Simulation summary

We ran HSEsol on Pb2RbAsBr2(11-20) surface [P-6m2] (film thickness 4.3 Å) and found that its computed bandgap is 1.9 eV. When ordered Al0.75In0.25N(010) surface [Cm] (film thickness 8.0 Å) is calculated with HSE06 hybrid DFT, the electron affinity is 3.4 eV.